Relaxed structures from a DFT study of an adlayer of CH3CH(CH2)CH3 on Al/Cu-terminated θ-CuAl2(101)

They can include metastable forms and reference structures, such as a clean host or a free molecule. Learned potentials proposed many of the starting structures, and made any amorphous part.

A slab (Al48C20Cu24H45), relaxed in rev-vdW-DF2 with the first 30 atoms held:
137
Lattice="12.0884 0 0 -3.0221 11.6434 0 0 0 25" pbc="T T F"
Al 3.979 2.763 6
Al 10.023 2.763 6
Al 0.957 6.644 6
Al 7.001 6.644 6
Al -2.065 10.525 6
Al 3.979 10.525 6
Cu 0 1.254 6.348
Cu 6.044 1.254 6.348
Cu 3.022 5.135 6.348
Cu 9.066 5.135 6.348
Cu 0 9.016 6.348
Cu 6.044 9.016 6.348
Al 0.957 3.626 6.696
Al 7.001 3.626 6.696
Al 3.979 7.507 6.696
Al 10.023 7.507 6.696
Al 0.957 11.388 6.696
Al 7.001 11.388 6.696
Al 2.065 1.235 7.896
Al 8.11 1.235 7.896
Al -0.957 5.116 7.896
Al 5.088 5.116 7.896
Al 2.065 8.997 7.896
Al 8.11 8.997 7.896
Cu 3.022 3.607 8.244
Cu 9.066 3.607 8.244
Cu 0 7.488 8.244
Cu 6.044 7.488 8.244
Cu 3.022 11.369 8.244
Cu 9.066 11.369 8.244
Al 5.046 2.073 8.613
Al 11.092 2.077 8.612
Al 1.995 5.941 8.563
Al 8.091 5.951 8.603
Al -0.985 9.844 8.61
Al 5.041 9.824 8.611
Al 0.956 3.601 9.729
Al 6.996 3.593 9.739
Al 3.982 7.413 9.684
Al 10.036 7.472 9.682
Al 0.989 11.337 9.717
Al 7.007 11.345 9.692
Cu 6.003 5.911 10.106
Cu 2.934 2.056 10.172
Cu 8.97 2.052 10.17
Cu -0.086 5.926 10.164
Cu 2.954 9.788 10.185
Cu 8.989 9.801 10.165
Al 0.909 0.47 10.473
Al 6.947 0.478 10.492
Al 3.978 4.36 10.47
Al 9.966 4.371 10.483
Al 0.95 8.203 10.511
Al 6.986 8.216 10.482
Al 2.025 5.818 11.515
Al 5 2.005 11.589
Al 11.03 1.958 11.575
Al -1.031 9.684 11.571
Al 5.019 9.697 11.585
Al 7.968 5.818 11.701
Cu 3.004 0.327 11.874
Cu 9.031 0.345 11.901
Cu 3.06 8.07 11.924
Cu 9.049 8.095 11.912
Cu -0.017 4.243 11.952
Cu 5.993 4.297 11.987
Al 1.579 2.445 12.328
Al 7.631 2.546 12.332
Al -1.448 6.359 12.302
Al 4.698 6.353 12.328
Al 7.661 10.271 12.308
Al 1.609 10.193 12.36
H -0.056 4.718 13.939
C -0.773 5.574 14.048
H 8.443 0.782 14.073
H 2.253 0.741 14.203
C 2.002 1.822 14.214
C 8.146 1.851 14.159
H 2.638 4.567 14.211
C 8.42 10.084 14.168
H 9.197 10.875 14.175
H 8.97 9.135 14.313
C 2.147 10.4 14.31
H 3.253 10.403 14.325
H 1.944 7.586 14.375
H 9.063 2.372 14.493
H 4.034 2.513 14.457
H 9.465 4.536 14.459
H -0.138 6.363 14.498
H -0.297 8.926 14.476
H 5.814 9.095 14.457
H 1.834 11.44 14.521
H 1.027 1.881 14.74
H 6.093 1.594 14.788
H 6.571 4.061 14.797
H 9.037 6.964 14.827
C 3.077 2.577 15.014
C 10.208 5.132 15.024
C 7.039 1.963 15.228
C 2.744 4.06 15.186
H 6.894 11.237 15.162
C 2.203 8.072 15.334
C 7.433 10.286 15.328
H 3.302 8.1 15.397
C 6.4 9.159 15.39
C 0.071 9.413 15.398
C 1.599 9.474 15.404
H -0.381 10.416 15.444
H 6.895 8.183 15.534
C 9.48 6.338 15.618
H -0.831 3.34 15.713
C 6.824 3.415 15.656
H 1.797 4.187 15.736
H 3.536 4.585 15.744
H 7.457 0.024 16.148
H 7.737 3.816 16.123
C 10.78 4.241 16.132
H 1.828 7.431 16.149
H 10.177 6.967 16.196
H 5.694 9.305 16.223
H 3.6 0.867 16.281
H 8.667 6.023 16.292
H -0.31 8.833 16.255
C 7.358 1.081 16.441
C 3.282 1.916 16.384
H 6.009 3.497 16.392
H 1.906 9.913 16.377
H 8.912 11.23 16.634
H -0.547 4.789 16.712
C 8.184 10.404 16.661
H 9.996 3.912 16.833
H 8.308 1.393 16.907
H 8.738 9.475 16.876
H 2.34 1.927 16.957
H 4.044 2.445 16.978
H 6.566 1.15 17.205
H 7.489 10.586 17.496

A slab (Al48C20Cu24H45), relaxed in rev-vdW-DF2 with the first 30 atoms held:
137
Lattice="12.0884 0 0 -3.0221 11.6434 0 0 0 25" pbc="T T F"
Al 3.979 2.763 6
Al 10.023 2.763 6
Al 0.957 6.644 6
Al 7.001 6.644 6
Al -2.065 10.525 6
Al 3.979 10.525 6
Cu 0 1.254 6.348
Cu 6.044 1.254 6.348
Cu 3.022 5.135 6.348
Cu 9.066 5.135 6.348
Cu 0 9.016 6.348
Cu 6.044 9.016 6.348
Al 0.957 3.626 6.696
Al 7.001 3.626 6.696
Al 3.979 7.507 6.696
Al 10.023 7.507 6.696
Al 0.957 11.388 6.696
Al 7.001 11.388 6.696
Al 2.065 1.235 7.896
Al 8.11 1.235 7.896
Al -0.957 5.116 7.896
Al 5.088 5.116 7.896
Al 2.065 8.997 7.896
Al 8.11 8.997 7.896
Cu 3.022 3.607 8.244
Cu 9.066 3.607 8.244
Cu 0 7.488 8.244
Cu 6.044 7.488 8.244
Cu 3.022 11.369 8.244
Cu 9.066 11.369 8.244
Al 5.046 2.073 8.615
Al 11.09 2.077 8.61
Al 1.994 5.941 8.566
Al 8.088 5.952 8.604
Al -0.987 9.843 8.604
Al 5.041 9.825 8.61
Al 0.955 3.601 9.724
Al 6.995 3.594 9.739
Al 3.984 7.411 9.684
Al 10.037 7.47 9.683
Al 0.98 11.342 9.714
Al 7.005 11.347 9.695
Cu 5.998 5.91 10.113
Cu 2.933 2.056 10.172
Cu 8.968 2.051 10.169
Cu -0.085 5.924 10.168
Cu 2.95 9.789 10.182
Cu 8.989 9.802 10.162
Al 0.914 0.47 10.47
Al 6.945 0.476 10.49
Al 3.971 4.362 10.477
Al 9.966 4.367 10.483
Al 0.954 8.203 10.51
Al 6.99 8.214 10.479
Al 2.015 5.816 11.54
Al 4.993 1.995 11.601
Al 11.029 1.954 11.573
Al -1.024 9.69 11.554
Al 5.025 9.699 11.571
Al 7.967 5.815 11.696
Cu 3.004 0.338 11.894
Cu 9.028 0.347 11.908
Cu 3.071 8.063 11.913
Cu 9.052 8.096 11.908
Cu -0.017 4.238 11.954
Cu 5.991 4.292 11.991
Al 1.573 2.443 12.326
Al 7.621 2.532 12.326
Al -1.454 6.351 12.303
Al 1.614 10.225 12.343
Al 7.665 10.275 12.302
Al 4.681 6.336 12.355
H 8.453 0.728 14.039
H -0.087 4.719 13.959
C 8.122 1.788 14.139
C -0.82 5.558 14.062
C 8.463 10.081 14.143
H 9.269 10.842 14.12
H 2.283 0.676 14.159
C 1.997 1.749 14.19
H 2.558 4.512 14.28
H 8.982 9.114 14.288
H 3.275 9.993 14.285
C 2.172 10.066 14.279
H 9.431 4.472 14.389
H -0.506 9.191 14.423
H 9.015 2.325 14.51
H 4 2.487 14.5
H -0.215 6.353 14.541
H 1.673 7.976 14.545
H 5.842 9.166 14.53
H 6.062 1.451 14.712
H 1.009 1.758 14.695
H 6.464 3.933 14.785
H 8.937 6.893 14.779
H 1.927 11.036 14.754
C 3.03 2.511 15.036
C 10.135 5.078 14.992
C 1.561 8.924 15.11
C 6.987 1.841 15.183
C 2.653 3.979 15.241
H 6.997 11.292 15.162
C 7.518 10.33 15.328
C 0.071 9.159 15.363
C 6.462 9.229 15.441
C 6.723 3.277 15.635
C 9.348 6.252 15.575
H 6.94 8.245 15.582
H 11.198 3.299 15.694
H 1.689 4.064 15.771
H 3.415 4.507 15.836
H -0.089 10.119 15.883
H -0.36 8.365 15.992
H 7.619 3.694 16.122
C 10.687 4.184 16.108
H 4.425 11.541 16.075
H 8.506 5.9 16.191
H 9.995 6.877 16.213
H 3.57 0.778 16.259
H 3.374 8.532 16.265
H 5.79 9.403 16.295
C 7.308 0.945 16.385
C 3.219 1.813 16.389
H 5.897 3.322 16.361
C 2.31 8.755 16.437
C 8.314 10.452 16.634
H 9.06 11.26 16.57
H -0.672 4.74 16.721
H 9.886 3.83 16.776
H 8.853 9.514 16.848
H 8.236 1.28 16.878
H 2.262 1.778 16.937
H 3.948 2.344 17.021
H 1.881 7.934 17.035
H 2.25 9.68 17.037
H 6.497 0.973 17.131
H 7.651 10.665 17.488

A slab (Al48C20Cu24H45), relaxed in rev-vdW-DF2 with the first 30 atoms held:
137
Lattice="12.0884 0 0 -3.0221 11.6434 0 0 0 25" pbc="T T F"
Al 3.979 2.763 6
Al 10.023 2.763 6
Al 0.957 6.644 6
Al 7.001 6.644 6
Al -2.065 10.525 6
Al 3.979 10.525 6
Cu 0 1.254 6.348
Cu 6.044 1.254 6.348
Cu 3.022 5.135 6.348
Cu 9.066 5.135 6.348
Cu 0 9.016 6.348
Cu 6.044 9.016 6.348
Al 0.957 3.626 6.696
Al 7.001 3.626 6.696
Al 3.979 7.507 6.696
Al 10.023 7.507 6.696
Al 0.957 11.388 6.696
Al 7.001 11.388 6.696
Al 2.065 1.235 7.896
Al 8.11 1.235 7.896
Al -0.957 5.116 7.896
Al 5.088 5.116 7.896
Al 2.065 8.997 7.896
Al 8.11 8.997 7.896
Cu 3.022 3.607 8.244
Cu 9.066 3.607 8.244
Cu 0 7.488 8.244
Cu 6.044 7.488 8.244
Cu 3.022 11.369 8.244
Cu 9.066 11.369 8.244
Al 5.046 2.073 8.616
Al 11.091 2.077 8.611
Al 1.994 5.941 8.567
Al 8.088 5.952 8.605
Al -0.986 9.843 8.605
Al 5.042 9.825 8.611
Al 0.955 3.601 9.725
Al 6.995 3.595 9.74
Al 3.984 7.412 9.684
Al 10.037 7.471 9.683
Al 0.981 11.342 9.714
Al 7.006 11.347 9.696
Cu 5.998 5.911 10.113
Cu 2.933 2.057 10.173
Cu 8.968 2.051 10.17
Cu -0.085 5.925 10.169
Cu 2.951 9.79 10.183
Cu 8.99 9.803 10.162
Al 0.913 0.471 10.471
Al 6.944 0.476 10.491
Al 3.97 4.363 10.477
Al 9.966 4.369 10.484
Al 0.954 8.205 10.511
Al 6.99 8.216 10.48
Al 2.015 5.818 11.54
Al 4.992 1.996 11.603
Al 11.028 1.955 11.576
Al -1.023 9.69 11.556
Al 5.026 9.699 11.575
Al 7.967 5.817 11.696
Cu 3.002 0.338 11.892
Cu 9.028 0.348 11.908
Cu 3.07 8.065 11.915
Cu 9.052 8.097 11.907
Cu -0.018 4.238 11.953
Cu 5.991 4.293 11.991
Al 1.573 2.444 12.331
Al 7.62 2.533 12.328
Al -1.453 6.353 12.305
Al 1.618 10.232 12.345
Al 7.672 10.283 12.305
Al 4.684 6.34 12.353
H -0.087 4.725 13.963
H 8.445 0.738 14.051
C 8.12 1.799 14.146
C -0.816 5.568 14.066
C 8.482 10.105 14.142
H -2.789 10.854 14.1
H 2.271 0.691 14.177
C 1.992 1.766 14.202
H 2.57 4.526 14.273
H 8.988 9.133 14.296
H 3.287 10.036 14.279
C 2.182 10.093 14.28
H 9.433 4.488 14.407
H -0.481 9.178 14.443
H 9.015 2.335 14.511
H 4.002 2.494 14.501
H -0.206 6.363 14.539
H 1.716 7.997 14.564
H 5.852 9.238 14.57
H 6.06 1.473 14.727
H 1.006 1.787 14.709
H 6.469 3.955 14.779
H 8.945 6.913 14.784
H 1.926 11.062 14.751
C 3.034 2.527 15.04
C 10.141 5.097 15.003
C 1.593 8.948 15.123
C 6.987 1.864 15.192
C 2.665 3.997 15.238
H 7.046 11.354 15.159
C 7.554 10.387 15.334
C 0.101 9.162 15.381
C 6.484 9.303 15.473
C 6.727 3.305 15.633
C 9.36 6.276 15.583
H 6.95 8.313 15.62
H 11.202 3.319 15.712
H 1.704 4.092 15.77
H 3.433 4.525 15.826
H -0.071 10.123 15.894
H -0.314 8.366 16.018
H 7.625 3.723 16.115
C 10.694 4.208 16.122
H 4.421 11.571 16.099
H 8.52 5.93 16.205
H 10.011 6.905 16.212
H 3.563 0.796 16.272
H 3.418 8.599 16.272
H 5.825 9.497 16.334
C 7.308 0.977 16.401
C 3.222 1.836 16.397
H 5.902 3.357 16.36
C 2.351 8.801 16.448
H 9.125 11.31 16.544
C 8.367 10.516 16.629
H -0.661 4.765 16.73
H 9.895 3.859 16.795
H 8.239 1.314 16.888
H 2.268 1.813 16.95
H 8.893 9.572 16.851
H 3.96 2.364 17.022
H 2.274 9.727 17.042
H 6.5 1.014 17.149
H 1.941 7.974 17.051
H 7.716 10.752 17.486

A slab (Al48C20Cu24H45), relaxed in rev-vdW-DF2 with the first 30 atoms held:
137
Lattice="12.0884 0 0 -3.0221 11.6434 0 0 0 25" pbc="T T F"
Al 3.979 2.763 6
Al 10.023 2.763 6
Al 0.957 6.644 6
Al 7.001 6.644 6
Al -2.065 10.525 6
Al 3.979 10.525 6
Cu 0 1.254 6.348
Cu 6.044 1.254 6.348
Cu 3.022 5.135 6.348
Cu 9.066 5.135 6.348
Cu 0 9.016 6.348
Cu 6.044 9.016 6.348
Al 0.957 3.626 6.696
Al 7.001 3.626 6.696
Al 3.979 7.507 6.696
Al 10.023 7.507 6.696
Al 0.957 11.388 6.696
Al 7.001 11.388 6.696
Al 2.065 1.235 7.896
Al 8.11 1.235 7.896
Al -0.957 5.116 7.896
Al 5.088 5.116 7.896
Al 2.065 8.997 7.896
Al 8.11 8.997 7.896
Cu 3.022 3.607 8.244
Cu 9.066 3.607 8.244
Cu 0 7.488 8.244
Cu 6.044 7.488 8.244
Cu 3.022 11.369 8.244
Cu 9.066 11.369 8.244
Al 5.046 2.074 8.616
Al 11.09 2.076 8.611
Al 1.995 5.941 8.567
Al 8.088 5.952 8.604
Al -0.986 9.844 8.604
Al 5.041 9.824 8.61
Al 0.955 3.601 9.724
Al 6.995 3.595 9.74
Al 3.983 7.412 9.684
Al 10.037 7.471 9.682
Al 0.981 11.343 9.714
Al 7.005 11.347 9.694
Cu 5.998 5.911 10.112
Cu 2.933 2.058 10.172
Cu 8.968 2.051 10.169
Cu -0.085 5.925 10.168
Cu 2.952 9.789 10.183
Cu 8.99 9.804 10.161
Al 0.912 0.472 10.47
Al 6.944 0.476 10.491
Al 3.97 4.364 10.477
Al 9.966 4.368 10.483
Al 0.954 8.204 10.511
Al 6.989 8.217 10.479
Al 2.014 5.817 11.541
Al 4.993 1.997 11.601
Al 11.027 1.955 11.576
Al -1.023 9.691 11.555
Al 5.025 9.698 11.576
Al 7.968 5.818 11.694
Cu 3.002 0.338 11.891
Cu 9.028 0.347 11.907
Cu 3.069 8.065 11.915
Cu 9.051 8.098 11.905
Cu -0.018 4.238 11.951
Cu 5.991 4.294 11.99
Al 1.574 2.446 12.329
Al 7.621 2.533 12.327
Al -1.452 6.354 12.302
Al 1.619 10.232 12.342
Al 7.671 10.283 12.303
Al 4.684 6.341 12.353
H -0.091 4.729 13.964
H 8.444 0.743 14.054
C 8.121 1.805 14.146
C -0.818 5.574 14.065
C 8.484 10.1 14.138
H -2.786 10.848 14.096
H 2.281 0.693 14.172
C 1.998 1.767 14.197
H 2.561 4.53 14.271
H 8.989 9.126 14.29
C 2.184 10.112 14.278
H 3.29 10.068 14.277
H 9.436 4.49 14.411
H -0.465 9.146 14.43
H 9.019 2.34 14.508
H 4.005 2.505 14.492
H -0.205 6.369 14.535
H 1.753 8.012 14.584
H 5.851 9.24 14.565
H 6.063 1.483 14.732
H 1.012 1.783 14.707
H 1.917 11.082 14.74
H 6.473 3.965 14.77
H 8.926 6.909 14.761
C 3.038 2.532 15.034
C 10.139 5.108 15.003
C 1.608 8.967 15.129
C 6.991 1.877 15.193
C 2.662 4.001 15.235
H 7.052 11.35 15.158
C 7.558 10.381 15.33
C 0.111 9.158 15.372
C 6.484 9.3 15.468
C 6.732 3.32 15.627
C 9.35 6.289 15.568
H 6.946 8.309 15.611
H 11.207 3.343 15.734
H 1.701 4.089 15.769
H 3.428 4.531 15.822
H -0.083 10.126 15.866
H -0.295 8.367 16.021
H 7.631 3.74 16.105
C 10.694 4.233 16.134
H 4.426 11.588 16.109
H 8.516 5.945 16.199
H 9.998 6.934 16.184
H 3.579 0.803 16.263
H 3.429 8.668 16.3
H 5.826 9.494 16.329
C 7.314 0.996 16.406
C 3.233 1.841 16.389
H 5.908 3.377 16.355
C 2.356 8.851 16.463
H 9.132 11.295 16.542
C 8.371 10.504 16.625
H -0.667 4.801 16.738
H 9.893 3.888 16.808
H 8.892 9.557 16.845
H 8.246 1.335 16.89
H 2.281 1.813 16.945
H 3.97 2.371 17.012
H 2.256 9.783 17.045
H 1.957 8.025 17.073
H 6.507 1.037 17.156
H 7.721 10.741 17.484

A slab (Al48C24Cu24H54), relaxed in rev-vdW-DF2 with the first 30 atoms held:
150
Lattice="12.0884 0 0 -3.0221 11.6434 0 0 0 25" pbc="T T F"
Al 3.979 2.763 6
Al 10.023 2.763 6
Al 0.957 6.644 6
Al 7.001 6.644 6
Al -2.065 10.525 6
Al 3.979 10.525 6
Cu 0 1.254 6.348
Cu 6.044 1.254 6.348
Cu 3.022 5.135 6.348
Cu 9.066 5.135 6.348
Cu 0 9.016 6.348
Cu 6.044 9.016 6.348
Al 0.957 3.626 6.696
Al 7.001 3.626 6.696
Al 3.979 7.507 6.696
Al 10.023 7.507 6.696
Al 0.957 11.388 6.696
Al 7.001 11.388 6.696
Al 2.065 1.235 7.896
Al 8.11 1.235 7.896
Al -0.957 5.116 7.896
Al 5.088 5.116 7.896
Al 2.065 8.997 7.896
Al 8.11 8.997 7.896
Cu 3.022 3.607 8.244
Cu 9.066 3.607 8.244
Cu 0 7.488 8.244
Cu 6.044 7.488 8.244
Cu 3.022 11.369 8.244
Cu 9.066 11.369 8.244
Al 5.037 2.068 8.602
Al 11.081 2.068 8.602
Al 2.014 5.95 8.604
Al 8.058 5.95 8.604
Al -1.007 9.831 8.602
Al 5.037 9.831 8.602
Al 0.96 3.583 9.676
Al 7.005 3.583 9.676
Al 3.982 7.464 9.679
Al 10.026 7.465 9.679
Al 0.961 11.346 9.68
Al 7.005 11.346 9.68
Cu 2.93 2.046 10.168
Cu 8.974 2.045 10.168
Cu -0.099 5.928 10.172
Cu 5.946 5.928 10.172
Cu 2.929 9.809 10.168
Cu 8.973 9.809 10.169
Al 0.917 0.469 10.489
Al 6.961 0.469 10.488
Al 3.933 4.35 10.487
Al 9.977 4.35 10.487
Al 0.915 8.233 10.487
Al 6.96 8.232 10.487
Al 4.996 1.934 11.582
Al 11.04 1.934 11.582
Al 1.964 5.814 11.582
Al 8.007 5.813 11.583
Al -1.048 9.699 11.579
Al 4.996 9.699 11.579
Cu 2.998 0.334 11.888
Cu 9.042 0.334 11.888
Cu -0.027 4.21 11.881
Cu 6.016 4.21 11.881
Cu 2.998 8.092 11.882
Cu 9.043 8.092 11.882
Al 1.611 2.51 12.336
Al 7.654 2.508 12.337
Al 1.606 10.266 12.337
Al 7.651 10.267 12.338
Al -1.437 6.362 12.351
Al 4.61 6.364 12.35
C 2.323 2.179 14.198
C 8.362 2.171 14.199
H 3.265 2.763 14.221
H 9.305 2.753 14.225
C -0.811 5.993 14.238
C 5.236 6.005 14.238
C 2.3 9.891 14.198
C 8.344 9.895 14.199
H 3.266 10.431 14.233
H 9.312 10.43 14.232
H 2.634 1.121 14.325
H 8.67 1.113 14.324
H 0.187 6.468 14.288
H 6.232 6.485 14.287
H 2.562 8.818 14.307
H 8.602 8.821 14.311
H -0.626 4.908 14.374
H 5.426 4.921 14.379
H -0.467 1.935 14.479
H 5.57 1.933 14.472
H 2.423 6.103 14.455
H 8.466 6.089 14.457
H -0.504 9.794 14.467
H 5.539 9.822 14.472
H 1.158 3.645 15.275
H 7.198 3.636 15.278
H -1.826 7.589 15.279
H 4.219 7.602 15.276
H 1.209 11.388 15.309
H 7.266 11.4 15.311
H 0.358 0.692 15.448
H 6.39 0.685 15.439
C 0.128 1.768 15.393
C 6.162 1.761 15.388
C 1.421 2.575 15.38
C 7.457 2.566 15.38
H 3.07 4.767 15.432
H 9.113 4.754 15.436
C 9.017 5.849 15.382
C 2.974 5.861 15.379
C 4.353 6.511 15.393
C 10.396 6.498 15.395
H 0.26 8.476 15.384
H 6.292 8.496 15.387
C 0.082 9.562 15.373
C 6.124 9.584 15.376
C 1.414 10.304 15.387
C 7.462 10.314 15.389
H 2.36 6.188 16.234
H 8.403 6.176 16.236
H -0.536 9.813 16.25
H -0.505 2.023 16.259
H 5.528 2.015 16.252
H 5.509 9.84 16.254
C 2.164 2.388 16.71
C 8.197 2.372 16.711
H 9.141 2.938 16.739
H 3.106 2.956 16.734
C -1.008 6.239 16.743
C 5.036 6.255 16.743
C 2.137 10.042 16.715
C 8.184 10.047 16.716
H -0.013 6.706 16.791
H 6.031 6.722 16.791
H 2.329 8.963 16.836
H 8.366 8.966 16.839
H 3.106 10.561 16.761
H 9.159 10.556 16.76
H 2.412 1.323 16.86
H 8.442 1.306 16.857
H -0.877 5.155 16.902
H 5.167 5.171 16.905
H 1.547 2.716 17.563
H 7.579 2.697 17.563
H -1.61 6.633 17.579
H 4.433 6.651 17.577
H 1.53 10.376 17.572
H 7.582 10.389 17.574

A slab (Al48C24Cu24H54), relaxed in rev-vdW-DF2 with the first 30 atoms held:
150
Lattice="12.0884 0 0 -3.0221 11.6434 0 0 0 25" pbc="T T F"
Al 3.979 2.763 6
Al 10.023 2.763 6
Al 0.957 6.644 6
Al 7.001 6.644 6
Al -2.065 10.525 6
Al 3.979 10.525 6
Cu 0 1.254 6.348
Cu 6.044 1.254 6.348
Cu 3.022 5.135 6.348
Cu 9.066 5.135 6.348
Cu 0 9.016 6.348
Cu 6.044 9.016 6.348
Al 0.957 3.626 6.696
Al 7.001 3.626 6.696
Al 3.979 7.507 6.696
Al 10.023 7.507 6.696
Al 0.957 11.388 6.696
Al 7.001 11.388 6.696
Al 2.065 1.235 7.896
Al 8.11 1.235 7.896
Al -0.957 5.116 7.896
Al 5.088 5.116 7.896
Al 2.065 8.997 7.896
Al 8.11 8.997 7.896
Cu 3.022 3.607 8.244
Cu 9.066 3.607 8.244
Cu 0 7.488 8.244
Cu 6.044 7.488 8.244
Cu 3.022 11.369 8.244
Cu 9.066 11.369 8.244
Al 5.044 2.073 8.606
Al 11.081 2.066 8.598
Al 2.015 5.949 8.604
Al 8.055 5.949 8.597
Al -1.008 9.831 8.6
Al 5.038 9.832 8.604
Al 0.96 3.58 9.673
Al 7.005 3.592 9.7
Al 3.985 7.464 9.678
Al 10.025 7.462 9.678
Al 0.965 11.342 9.672
Al 7.005 11.346 9.682
Cu 2.932 2.047 10.167
Cu 8.975 2.042 10.16
Cu -0.096 5.926 10.17
Cu 5.945 5.927 10.173
Cu 2.933 9.802 10.17
Cu 8.973 9.81 10.169
Al 0.922 0.468 10.482
Al 6.961 0.463 10.485
Al 3.942 4.342 10.475
Al 9.982 4.343 10.489
Al 0.923 8.224 10.49
Al 6.956 8.235 10.488
Al 5 1.938 11.58
Al 11.043 1.929 11.568
Al 1.952 5.796 11.595
Al 8.026 5.832 11.552
Al -1.042 9.697 11.574
Al 4.988 9.693 11.597
Cu 3.003 0.329 11.869
Cu 9.042 0.327 11.886
Cu -0.026 4.204 11.878
Cu 6.018 4.227 11.922
Cu 3.004 8.082 11.887
Cu 9.049 8.1 11.881
Al 1.604 2.496 12.342
Al 7.66 2.503 12.309
Al 4.555 6.309 12.338
Al -1.422 6.371 12.347
Al 7.635 10.245 12.345
Al 1.617 10.271 12.332
C 8.424 2.172 14.148
H 6.068 4.998 14.087
C 2.259 2.098 14.212
H 3.311 2.441 14.225
H 9.353 2.774 14.152
C 5.293 5.791 14.156
C -0.796 6.035 14.239
C 8.34 9.946 14.215
C 2.287 9.956 14.209
H 3.26 10.484 14.233
H 9.257 10.568 14.234
H 8.759 1.119 14.256
H 0.201 6.517 14.281
H 8.692 8.903 14.347
H 2.304 1.002 14.376
H -0.603 4.954 14.392
H 5.87 6.702 14.418
H 2.532 8.887 14.352
H -0.523 9.903 14.442
H 5.632 1.969 14.468
H -0.513 2.495 14.534
H 8.474 6.127 14.462
H 5.595 9.484 14.526
H 2.589 6.55 14.585
H 3.863 4.45 15.036
H 1.464 3.839 15.216
H 1.197 11.506 15.248
H 7.302 3.614 15.277
C 4.326 5.419 15.295
H -1.815 7.643 15.255
H 7.101 11.369 15.263
H 6.46 0.672 15.358
C 6.243 1.75 15.361
C 0.048 2.241 15.449
C 7.546 2.539 15.354
C 1.488 2.743 15.379
C 9.03 5.902 15.388
C -1.679 6.554 15.388
H 0.212 8.609 15.415
C 0.048 9.696 15.363
C 7.427 10.32 15.396
C 1.389 10.424 15.369
H 9.128 4.808 15.462
C 3.209 6.443 15.491
C 6.182 9.436 15.46
H 0.028 1.144 15.555
H 6.473 8.384 15.619
H 3.634 7.433 15.727
H 8.418 6.244 16.239
H -0.579 9.986 16.221
H 5.632 1.97 16.252
H -0.489 2.672 16.308
H 2.546 6.152 16.322
H 5.519 9.73 16.289
H 5.886 4.498 16.537
C 5.089 5.249 16.617
C 8.301 2.313 16.67
C 2.206 2.47 16.707
H 3.248 2.824 16.682
H 9.246 2.877 16.698
C -0.99 6.321 16.739
C 2.082 10.204 16.721
C 8.195 10.225 16.721
H 9.095 10.859 16.715
H 8.547 1.244 16.791
H 0.008 6.784 16.771
H 3.074 10.679 16.757
H 2.225 1.387 16.915
H -0.862 5.24 16.92
H 5.555 6.205 16.912
H 2.22 9.126 16.909
H 8.521 9.186 16.9
H 4.41 4.943 17.43
H 7.694 2.621 17.537
H 1.695 2.967 17.548
H 1.478 10.614 17.547
H -1.586 6.734 17.569
H 7.566 10.534 17.572
